First-principles data

According to HISS, hydrogen interstitial near the heterointerface of an amorphous Al2O3 film on amorphous In3GaZn2O8 (site in a-Al2O3 at 0.2 Å from interface no. 2, bound to 1 O in the +1 state and to 1 Ga in the -1 state, Fermi energy at the a-In3GaZn2O8 valence band edge, vs. H2 molecules) (remark: one site in one model; its depth differs with its charge; not checked against measurements) has a defect formation energy in charge state +1 of -3.78 eV.